Computed values

Q: What does DFT-r2SCAN give for Pd12Cu6Bi (R-3)?
A: The ΔH_f is -0.10 eV atom⁻¹.

Q: What does DFT-r2SCAN give for LaYAl3 (Cmcm)?
A: The ΔH_f is -0.49 eV atom⁻¹.